Simulation summary

At the DFT-r2SCAN level, Ca2Rh3ZnGe4 [P-4m2] shows a V_zz(Ca) of 1.39 ×10²¹ V/m², an EFG asymmetry parameter η at the Ca site of 0.31, an unsigned quadrupole coupling constant (QCC) of Ca of 1.37 MHz, a highest zero-field quadrupole resonance frequency of the Ca nuclei of 0.291 MHz, a V_zz(Zn) of 1.46 ×10²¹ V/m² and an EFG asymmetry parameter η at the Zn site of 0.00.
At the DFT-r2SCAN level, Sc5AgIn6 [Immm] shows a V_zz(Ag) of -3.54 ×10²¹ V/m² and an EFG asymmetry parameter η at the Ag site of 0.06.
At the DFT-r2SCAN level, Ba2PbTeO6 [C2/m] shows a V_zz(Ba) of -5.44 ×10²¹ V/m², an EFG asymmetry parameter η at the Ba site of 0.84, an unsigned quadrupole coupling constant (QCC) of Ba of 31.1 MHz, a highest zero-field quadrupole resonance frequency of the Ba nuclei of 17.2 MHz, a V_zz(Pb) of -1.49 ×10²¹ V/m² and an EFG asymmetry parameter η at the Pb site of 0.86.
At the DFT-r2SCAN level, BaAgAu2Si [P4/mmm] shows a V_zz(Ba) of -1.91 ×10²¹ V/m², an EFG asymmetry parameter η at the Ba site of 0.00, an unsigned quadrupole coupling constant (QCC) of Ba of 10.9 MHz, a highest zero-field quadrupole resonance frequency of the Ba nuclei of 5.46 MHz, a V_zz(Ag) of -17.4 ×10²¹ V/m² and an EFG asymmetry parameter η at the Ag site of 0.00.
At the r2SCAN+rVV10 level, RbY2InSe4 [P-6m2] shows a V_zz(Rb) of -6.45 ×10²¹ V/m², an EFG asymmetry parameter η at the Rb site of 0.00, an unsigned quadrupole coupling constant (QCC) of Rb of 20.8 MHz, a highest zero-field quadrupole resonance frequency of the Rb nuclei of 10.4 MHz, a V_zz(Y) of 0.90 ×10²¹ V/m² and an EFG asymmetry parameter η at the Y site of 0.00.
At the r2SCAN+rVV10 level, Na2CeGeSe4 [P2/m] shows a V_zz(Ge) of 1.50 ×10²¹ V/m², an EFG asymmetry parameter η at the Ge site of 0.17, an unsigned quadrupole coupling constant (QCC) of Ge of 7.10 MHz and a highest zero-field quadrupole resonance frequency of the Ge nuclei of 1.18 MHz.
According to r2SCAN+U+rVV10, CoPtCl6 [C2/c] has a V_zz(Co) of 8.69 ×10²¹ V/m², an EFG asymmetry parameter η at the Co site of 0.23, an unsigned quadrupole coupling constant (QCC) of Co of 88.2 MHz and a highest zero-field quadrupole resonance frequency of the Co nuclei of 18.8 MHz.
According to DFT-r2SCAN, Y12Ni6P [Im-3] has a V_zz(Y) of -5.72 ×10²¹ V/m², an EFG asymmetry parameter η at the Y site of 0.70, a V_zz(Ni) of 7.24 ×10²¹ V/m², an EFG asymmetry parameter η at the Ni site of 0.95, an unsigned quadrupole coupling constant (QCC) of Ni of 28.3 MHz and a highest zero-field quadrupole resonance frequency of the Ni nuclei of 16.1 MHz.
At the DFT-r2SCAN level, BiZnF5 [C2/c] shows a V_zz(Bi) of -17.4 ×10²¹ V/m², an EFG asymmetry parameter η at the Bi site of 0.36, an unsigned quadrupole coupling constant (QCC) of Bi of 177 MHz, a highest zero-field quadrupole resonance frequency of the Bi nuclei of 29.2 MHz, a V_zz(Zn) of 4.84 ×10²¹ V/m² and an EFG asymmetry parameter η at the Zn site of 0.88.
At the DFT-r2SCAN level, V2W2Cr [C2/m] shows a V_zz(Cr) of 0.42 ×10²¹ V/m², an EFG asymmetry parameter η at the Cr site of 0.07, an unsigned quadrupole coupling constant (QCC) of Cr of 1.52 MHz and a highest zero-field quadrupole resonance frequency of the Cr nuclei of 0.762 MHz.
At the DFT-r2SCAN level, V6Mo5As [Immm] shows a V_zz(As) of 2.92 ×10²¹ V/m², an EFG asymmetry parameter η at the As site of 0.83, an unsigned quadrupole coupling constant (QCC) of As of 21.9 MHz and a highest zero-field quadrupole resonance frequency of the As nuclei of 12.1 MHz.
At the DFT-r2SCAN level, K2AlF5·H2O [Cmcm] shows a V_zz(K) of 0.59 ×10²¹ V/m², an EFG asymmetry parameter η at the K site of 0.61, an unsigned quadrupole coupling constant (QCC) of K of 0.856 MHz, a highest zero-field quadrupole resonance frequency of the K nuclei of 0.454 MHz, a V_zz(Al) of 2.75 ×10²¹ V/m² and an EFG asymmetry parameter η at the Al site of 0.23.
At the DFT-r2SCAN level, BaAu4Al8Ge [P4mm] shows a V_zz(Ba) of 7.89 ×10²¹ V/m², an EFG asymmetry parameter η at the Ba site of 0.00, an unsigned quadrupole coupling constant (QCC) of Ba of 45.0 MHz, a highest zero-field quadrupole resonance frequency of the Ba nuclei of 22.5 MHz, a V_zz(Ge) of 0.80 ×10²¹ V/m² and an EFG asymmetry parameter η at the Ge site of 0.00.
According to DFT-r2SCAN, LaNiCuSn2 [P4/nmm] has a V_zz(La) of 2.90 ×10²¹ V/m², an EFG asymmetry parameter η at the La site of 0.00, an unsigned quadrupole coupling constant (QCC) of La of 14.4 MHz, a highest zero-field quadrupole resonance frequency of the La nuclei of 3.10 MHz, a V_zz(Ni) of -0.48 ×10²¹ V/m² and an EFG asymmetry parameter η at the Ni site of 0.00.
At the DFT-r2SCAN level, MnAu6In2 [P42/mnm] shows a V_zz(Mn) of 1.94 ×10²¹ V/m², an EFG asymmetry parameter η at the Mn site of 0.81, an unsigned quadrupole coupling constant (QCC) of Mn of 15.4 MHz and a highest zero-field quadrupole resonance frequency of the Mn nuclei of 4.22 MHz.
At the DFT-r2SCAN level, AgGa2Sn2 [P4/mbm] shows a V_zz(Sn) of 7.95 ×10²¹ V/m² and an EFG asymmetry parameter η at the Sn site of 0.06.
According to r2SCAN+U, Li2SrNpF8 [C2] has a V_zz(Sr) of -3.64 ×10²¹ V/m², an EFG asymmetry parameter η at the Sr site of 0.25, an unsigned quadrupole coupling constant (QCC) of Sr of 26.9 MHz and a highest zero-field quadrupole resonance frequency of the Sr nuclei of 4.46 MHz.
According to r2SCAN+U, ZrV2F8 [C2/m] has a V_zz(Zr) of 9.37 ×10²¹ V/m², an EFG asymmetry parameter η at the Zr site of 0.07, an unsigned quadrupole coupling constant (QCC) of Zr of 39.9 MHz, a highest zero-field quadrupole resonance frequency of the Zr nuclei of 11.9 MHz, a V_zz(V) of 2.07 ×10²¹ V/m² and an EFG asymmetry parameter η at the V site of 0.28.
At the DFT-r2SCAN level, TiTaWRu [P4mm] shows a V_zz(Ti) of 0.02 ×10²¹ V/m², a V_zz(W) of 16.3 ×10²¹ V/m², an EFG asymmetry parameter η at the W site of 0.00, a V_zz(Ru) of -5.06 ×10²¹ V/m², an EFG asymmetry parameter η at the Ru site of 0.00 and an unsigned quadrupole coupling constant (QCC) of Ru of 56.2 MHz.
At the DFT-r2SCAN level, CaIn2TiO6 [R3] shows a V_zz(Ca) of 2.54 ×10²¹ V/m², an EFG asymmetry parameter η at the Ca site of 0.00, an unsigned quadrupole coupling constant (QCC) of Ca of 2.51 MHz, a highest zero-field quadrupole resonance frequency of the Ca nuclei of 0.537 MHz, a V_zz(Ti) of 1.57 ×10²¹ V/m² and an EFG asymmetry parameter η at the Ti site of 0.00.
According to DFT-r2SCAN, NiAs-type CrSb has a V_zz(Cr) of -1.34 ×10²¹ V/m², an EFG asymmetry parameter η at the Cr site of 0.00, an unsigned quadrupole coupling constant (QCC) of Cr of 4.85 MHz, a highest zero-field quadrupole resonance frequency of the Cr nuclei of 2.42 MHz, a V_zz(Sb) of 7.07 ×10²¹ V/m² and an EFG asymmetry parameter η at the Sb site of 0.00.
At the DFT-r2SCAN level, Zr3Cr2Mn7 [R-3m] shows a V_zz(Cr) of -3.68 ×10²¹ V/m², an EFG asymmetry parameter η at the Cr site of 0.00, an unsigned quadrupole coupling constant (QCC) of Cr of 13.4 MHz and a highest zero-field quadrupole resonance frequency of the Cr nuclei of 6.68 MHz.
According to r2SCAN+U, NaFeP2O8 [P-1] has a V_zz(Na) of -1.24 ×10²¹ V/m², an EFG asymmetry parameter η at the Na site of 0.76, an unsigned quadrupole coupling constant (QCC) of Na of 3.12 MHz, a highest zero-field quadrupole resonance frequency of the Na nuclei of 1.71 MHz, a V_zz(Fe) of -2.04 ×10²¹ V/m² and an EFG asymmetry parameter η at the Fe site of 0.20.
According to DFT-r2SCAN, shandite-type Co3In2S2 has a V_zz(Co) of -7.58 ×10²¹ V/m², an EFG asymmetry parameter η at the Co site of 0.55, an unsigned quadrupole coupling constant (QCC) of Co of 77.0 MHz, a highest zero-field quadrupole resonance frequency of the Co nuclei of 16.0 MHz, a V_zz(S) of -4.51 ×10²¹ V/m² and an EFG asymmetry parameter η at the S site of 0.30.